When the gas-phase protolysis Mo((CH3)3CN)2(N(CH3)2)2 + CH3OH → Mo((CH3)3CN)2(N(CH3)2)(CH3O) + HN(CH3)2 is calculated with ωB97M-V//ωB97X-D3(BJ), the κ_Eckart (highest TS, 100 °C) is 1.3, the κ_Eckart (highest TS, 200 °C) is 1.2, the κ_Eckart (highest TS, 300 °C) is 1.1 and the κ_Eckart (highest TS, 400 °C) is 1.1.

When Cl on C's site next to Si on C's site in 4H-SiC (P63mc) (4H polytype, charge +2, spin 1/2, on the hexagonal site of C and the quasi-cubic site of C, about Cs symmetry, nucleus: C with 4 Si at 1.84 to 1.88 Å, 1.84 Å from the atom with the most spin, mean of 2 alike) is calculated with HSE, the principal ¹³C hyperfine coupling constant of smallest magnitude is 21.1 MHz, the principal ¹³C hyperfine coupling constant of intermediate magnitude is 21.4 MHz, the largest-magnitude principal component of the carbon-13 HFC tensor is 27.1 MHz and the core-polarization contribution to the ¹³C isotropic hyperfine coupling constant is -0.11 MHz.

When the first transition state in the aqueous cleavage of the Si-O bond of Si(CH3)(OH)2-OSiH3 (a cluster model of a low-k organosilicate) by acid hydrolysis with H3O⁺ (no further explicit waters, etchant at 1 mol/L, associative path; at this point: Si-O forms) is calculated with B3LYP-D4/C-PCM, the Si–O(leaving group) distance is 1.805 Å, the imaginary frequency magnitude is 78 cm⁻¹, the d(Si–O) of the forming bond is 2.752 Å and the bond angle between the attacking and departing groups is 168 °.

When a C–La defect pair (C_O–La_Hf) in monoclinic HfO₂ (No. 14) (O site surrounded by 3 Hf atoms averaging 2.08 Å away, m_tot(q = +3) = 0 μB, m_tot(q = +2) = 1 μB) is calculated with r²SCAN (remark: it has rearranged away from the named sites; from an extrapolated curve; such barriers missed their lab check, and real ones can be far lower), the classical barrier for electron capture at charge state +3 (configuration-coordinate diagram) is 0.49 eV.

When a Ni interstitial (Niᵢ) in nickel silicide Ni₂Si (No. 62) is calculated with RPBE + transition-state theory with r2SCAN vibrations (remark: the same calculation in r2SCAN missed its lab check on diffusion in compounds), the log10(D_defect,c / cm² s⁻¹) at 300 °C is -4.0.

We ran r2SCAN on r2SCAN+rVV10 geometries on a Si atom (in a molecule with no bond to the surface; bonded to O and 3 C) of intact adsorbed SiMe3(OH) on am-SiO₂ with a surface OH concentration of 4.1 per nm² (areal coverage of 0.69 per square nanometer) (remark: one small patch, and a learned potential made the glass; the surface is metastable, as it has a lower form) and found that its ground-state QTAIM charge of Si is 2.90 e, its Bader charge of Si with the core hole (hole charge included) is 2.14 e and its change in adsorbate Bader electron population from the ground state to the core-hole state (overestimates electron transfer) is 0.07.

We ran ωB97M-V//ωB97X-D3(BJ) on the gas-phase ligand exchange RuF5 + SiCl4 → RuClF4 + SiCl3F (remark: not checked against measurements) and found that its quartet-path enthalpy barrier at 298 K measured from the separated reactants is -34.5 kJ/mol.

We ran r²SCAN on a C–C defect pair (C_N–C_N) in aluminum nitride AlN (charge +4, Cs symmetry, atom: the other of the defect's two C, with 1 C and 3 Al as neighbours) and found that its on-site force constant along the stiffest axis (all other atoms fixed) is 77.0 eV/Å², its self-force constant along the middle principal axis with the rest of the lattice frozen is 8.62 eV/Å² and its on-site force constant along the softest direction (all other atoms fixed) is 7.78 eV/Å².

We ran HSE on a Li–Sn defect pair (Li_Ga–Sn_Ga) in beta-Ga₂O₃ (No. 12) (charge 0, spin 1/2, on the Ga site with 6 O at a mean 2.00 Å and the Ga site with 6 O at a mean 2.00 Å, about C1 symmetry, nucleus: Sn with 6 O at 1.96 to 2.14 Å, part of the defect, 4.79 Å from the atom with the most spin) and found that its Voronoi atomic spin population ρ is 0.000 electrons.

When a single zirconium atom on the (100) face of nickel is calculated with RPBE (remark: the adatom is metastable, as it's lower once it enters or rearranges the surface), the nearest-neighbour distance to Ni at the preferred adsorption site is 2.43 Å, the adatom z coordinate at its ground-state site, with the clean surface's topmost atom at z = 0 is 1.66 Å, the Bader charge in the ground-state adsorption site is 1.14 e and the unsigned Hirshfeld spin moment of the adatom in its ground-state adsorption site is 0.31 Bohr magnetons.

When In on Sn's site in rutile SnO2 (P42/mnm) (charge 0, spin 1/2, about Cs symmetry, nucleus: Sn with 6 O at 2.04 to 2.08 Å, 4.89 Å from the atom with the most spin, mean of 2 alike) is calculated with PBEsol on HSE06 geometries, the Voronoi atomic spin population ρ is -0.001 electrons.

We ran HSE06 on r2SCAN geometries on an In atom (neighbours O at 2.10, 2.14, 2.15, 2.16 and 2.17 Å; nearest metal Zn at 3.14 Å; 3.8 Å from the defect) at interstitial H (charge +1; as a hydroxyl; nearest metals Zn at 2.5 Å, In at 2.6 Å, Zn at 2.7 Å, Ga at 2.9 Å and Zn at 2.9 Å) in amorphous phase of In-Ga-Zn-O with 2:1:1 cation stoichiometry (remark: such values missed their lab check, which had only other elements; a learned potential made the glass; includes a lasting rearrangement of the glass) and found that its quadrupole coupling constant C_Q of ¹¹⁵In is 176 MHz and its EFG tensor asymmetry is 0.61.

We ran r2SCAN+rVV10 on the band of the C-H stretch of CH2 bonded to C and Ir (mixed with the antisymmetric C-H stretch of CH3 bonded to C; the higher in wavenumber of 2 such; one mode per cell) at the reacting site after the step ZnEt* → Zn* + Et* (earlier: ZnEt2 dissociates at its bond to Et) on bare iridium (111) substrate (cell area 1.0 nm²) (remark: noisy force constants; the product may have lower forms) and found that its bond-projected interatomic force constant in Cartesian coordinates is 28.9 eV/Å² and its relative contribution of the named vibration to the band is 59 %.

When the gas-phase protolysis TaCl5 + CH3SH → Ta(CH3S)Cl4 + HCl is calculated with r2SCAN-D4//ωB97X-D3(BJ) (remark: the same calculation in ωB97M-V missed its lab check on activation energies; the saddle lies below the separated products), the enthalpy of the singlet transition state relative to the separated reactants at 298 K is 6.7 kJ/mol.

When the reaction Si(SiH3)4(g) → Si(SiH3)3* + SiH3* (dissociative adsorption; Si(SiH3)3 goes to the Ge adatom and SiH3 to the Ge rest atom) at an adatom and the nearest rest atom (bare Ge and bare Ge) on clean Ge(111)-2×2 with adatoms (1.66 nm² cell) is calculated with RPBE//r2SCAN+rVV10 (remark: not checked against measurements), the adsorption energy before reaction (negative if bound) is 0.38 eV and the reaction energy with the separated reactants as the zero of energy, to the product is -0.46 eV.

When the etch step (*N)(*O)2Si(NH2) + HF(g) → (*O)2SiF(NH2) + *NH (HF breaking the Si-N back bond, with a neighbouring group of the surface as the proton's relay) on amorphous Si2N2O with 1.7 NH2, 3.4 OH and 3.4 NH per nm² (at the Si that starts bonded to O at 1.63, O at 1.64, N at 1.71 and N at 1.72 Å, whose 1.72 Å bond breaks, 1.18 nm² cell) is calculated with HSE06-D3(BJ)//r2SCAN+rVV10 (remark: not checked against measurements; its edge-sharing tetrahedra may be unusually reactive; one patch of a glass that a learned potential made; one site of one small amorphous model; the surface is metastable, as it has a lower form), the product energy minus the sum of the isolated reactant energies is -0.42 eV.

When Al-substituted rutile TiO₂ with interstitial hydrogen (8-f.u. supercell, 1 Al_Ti, 1 H_i) (lowest-energy arrangement considered, (101) film with in-plane lattice parameters fixed to those of MoO₂, SG P1, axes as in ideal rutile) is calculated with GGA-PBEsol (remark: not checked against measurements; for one orientation of the dopants; the film keeps a shear from its dopants' order), the lattice parameter along the a axis is 4.711 Å, the cell parameter along the b axis is 4.782 Å and the cell length c is 2.906 Å.

We ran HSE06 on r2SCAN+rVV10 geometries on strontium- and tin-codoped wurtzite AlN, with 8.33% and 8.33% of cation sites occupied, respectively (0 GPa, one Al₄₀Sr₄Sn₄N₄₈ quasirandom supercell, lowest of the unconstrained ferroelectric switching paths found, 48 formula units) and found that its calculated bandgap energy (at the transition state) is 2.78 eV.

We ran r²SCAN on a Ga atom (bonded to 4 O; 3.33 Å from the defect) at an O vacancy with one H 2.3 Å away (charge +1; as H on metal; the missing O was bonded to 1 In, 1 Ga and 1 Zn; the metals nearest to the vacant site are In at 2.1 Å, Zn at 2.4 Å, Ga at 3.3 Å, In at 3.5 Å and Zn at 3.7 Å) in low-density a-InGaZnO₄ (ρ = 5.24 g/cm³) (remark: such values missed their lab check; a learned potential made the glass; includes a lasting rearrangement of the glass) and found that its ⁷¹Ga quadrupolar coupling constant C_Q is 14.7 MHz and its EFG tensor asymmetry is 0.58.

When a Si–vacancy defect pair (Si_B–V_N) in h-BN (No. 194) (at the measured lattice, charge -1, spin 1/2, about C2 symmetry, nucleus: N with 2 B at 1.42 to 1.43 Å and 1 Si at 1.86 Å, 1.86 Å from the atom with the most spin, mean of 2 alike) is calculated with HSE, the ¹⁴N HFC principal value Aii (lowest in magnitude) is 6.26 MHz, the nitrogen-14 hyperfine interaction tensor eigenvalue with the middle absolute value is 6.40 MHz, the A(¹⁴N) principal value (largest in magnitude) is 9.40 MHz and the core-polarization correction to the ¹⁴N Fermi-contact hyperfine coupling is -0.64 MHz.

When an O atom (bonded to 4 In; 3.75 Å from the defect) at interstitial H (charge -1; as a hydroxyl; nearest metals Ga at 2.5 Å, In at 2.7 Å, In at 2.9 Å, In at 2.9 Å and In at 2.9 Å) in amorphous phase of In-Ga-Zn-O with 10:1:1 cation stoichiometry is calculated with r²SCAN (remark: not checked against measurements; a learned potential made the glass; metals trap two of the electrons, and in HSE06 such forms are almost never as stable as charge +1; without the cell's charged background, about 0.2 eV higher per unit of positive charge; with the core hole its sign may differ), the initial-state ΔBE(O 1s) vs. the O mean in the defect-free film is -0.10 eV and the initial-state oxygen 1s core-electron binding energy minus that of the same atom without the defect is 0.12 eV.

When dissolved Y in PtAl2 (Fm-3m) (rich limits set by the pure elements or spontaneous vacancies, ignoring other compounds) is calculated with r²SCAN (remark: this method missed its lab check; may not be converged with the cell's size; this route is in doubt), the Q (V_Al mechanism, equilibrium, Pt-rich, from the most stable site) is 1.42 eV and the Q (V_Al mechanism, equilibrium, Al-rich, from the most stable site) is 2.87 eV.

When Fe on Hf's site in HfSiO4 (I41/amd) (charge -1, spin 5/2, about D2d symmetry, nucleus: O with 1 Si at 1.61 Å, 1 Hf at 2.06 Å and 1 Fe at 2.32 Å, 2.32 Å from the atom with the most spin, mean of 4 alike) is calculated with HSE, the integrated p spin density inside the atomic PAW sphere is 0.052 electrons.

We ran PBEsol on rescaled r2SCAN geometries on O trapped at a vacancy in Re (P63/mmc) (remark: not checked against measurements) and found that its log10 of the vacancy concentration per host atom required to trap 50% of the O at 100 °C is -31.4, its log10 of the vacancy concentration per host atom required to trap 50% of the O at 400 °C is -17.6 and its log10 of the vacancy concentration per host atom required to trap 50% of the O at 800 °C is -11.2.

When a Si atom (bonded to 1 H at 1.48 Å, 2 O at 1.62 to 1.64 Å and 1 Si at 2.30 Å; bonded to the added H; at the interface) at interstitial H (charge -1; 1.0 Å into the amorphous SiO2 from the interface) in a stack of SiO2 on Si0.5Ge0.5(001) strained to Si is calculated with HSE06 ΔSCF (remark: atoms' shifts narrowly missed their lab check; one small model of the interface; the alloy is an ordered stand-in; includes a wider rearrangement of the stack; atoms move off their sites; the frozen core made Si's shifts 12% too large in test molecules), the Si 2p binding energy shift referenced to the average in the interior of defect-free Si₀.₅Ge₀.₅ is 1.38 eV.

We ran HSE06 ΔSCF on r2SCAN geometries on an O atom (neighbours Ga at 1.86 Å (which has 4 O), Zn at 1.91 Å (4 O), In at 2.03 Å (5 O); 2.88 Å from the defect) at an O vacancy holding one H (charge -1; as H on metal; the missing O was bonded to 1 In, 1 Ga and 2 Zn; nearest metals In at 1.6 Å, Ga at 1.6 Å, Zn at 2.5 Å, Ga at 2.9 Å and Zn at 2.9 Å) in amorphous phase of In-Ga-Zn-O with 1:1:2 cation stoichiometry (remark: not checked against measurements; a learned potential made the glass; metals trap two of the electrons, and in HSE06 such forms are almost never as stable as charge +1; without the cell's charged background, about 0.2 eV higher per unit of positive charge) and found that its O 1s XPS binding energy shift vs. the mean over O atoms in the defect-free film is -0.28 eV.

We ran B3LYP-D4/C-PCM with no outer waters on [Ru(C₂HO₄)(H₂O)₅]⁺ in aqueous solution (octahedral, singlet, ligand bound by 1 carboxyl O, protonated at carboxyl O; ligand, in any protonation state: oxalate) and found that its O-H bond distance (most positive H) is 0.972 Å, its zero-point vibrational energy (ZPVE) is 432.7 kJ/mol and its number of atoms directly bonded to the ruthenium atom is 6.

We ran rev-vdW-DF2 on the band of the rock of CH3 bonded to N (the 2nd highest in wavenumber of 4 such; 3 modes per cell) at the reacting site after the step C-H* + Hf(NMe2)4 → C-Hf(NMe2)3* + HNMe2 on diamond C(111):H surface (one H per top-layer C) (cell area 0.9 nm²) (remark: the product may have lower forms) and found that its intensity-weighted mean harmonic frequency is 1110 cm⁻¹.

When a regular Si-O bond near the interface of SiO₂ on Si(001) (0.7 Å into the amorphous SiO2 from interface 1, total charge 0, reaction: among the atoms of Si-O + HF, a step that breaks F-H and forms Si-F and O-H) is calculated with HSE (remark: one path at one site in one model; a more direct path may be much lower; not checked against measurements), the reverse barrier is 0.40 eV.

We ran PBE0-D3(BJ)/SMD//B3LYP-D4 with 12 explicit outer waters on the addition of one C₆H₈N₃O₂⁻ ligand to [Cu(H₂O)₄]⁺ in water to form neutral [Cu(C₆H₈N₃O₂)(H₂O)] with loss of 3 H₂O (ligand, in any protonation state: L-histidinate) (remark: the same calculation in ωB97M-V/SMD missed its lab check; the method's mean absolute error on like measurements is 3.3 log units) and found that its log K for binding at 25 °C is 10.9.

We ran PBEsol on r2SCAN+rVV10 geometries on the TiN/Al₀.₆₇Sc₀.₃₃N/TiN stack in short circuit ((0001)-oriented wurtzite film, Ti-terminated (111) electrodes) (8 cation planes thick, ordered alloy with zigzag chains of the rarer cation, rock-salt TiN strained to fit the film, single domain, with Al in place of the metal of the electrode's first plane at its top interface, polarized away from the top interface) (remark: the same calculation in HSE06 missed its lab check; the electrode is strained by up to 5.6%; an interface reacted) and found that its electron barrier Φe at the interface with negative bound polarization charge is 0.36 eV, its conduction-band offset from the electrode Fermi level (P toward the interface) is 1.44 eV, its φBp at the interface where P points from the electrode into the film is 2.44 eV and its hole SBH at the interface on the head side of the polarization vector is 1.37 eV.

We ran HSE06 on r2SCAN+rVV10 geometries on HfO₂ in the antipolar Pbca structure, dual-substituted on the cation sublattice with 6.25% Sr and 6.25% Mo (unstressed, disorder represented by a single Hf₂₈Sr₂Mo₂O₆₄ quasirandom cell) (remark: not checked against measurements) and found that its ΔE_HOMO relative to the polar Pca2_1 phase, aligned at the anions is 0.08 eV and its CBO with respect to the polar Pca21 phase, aligned at the anions is -0.14 eV.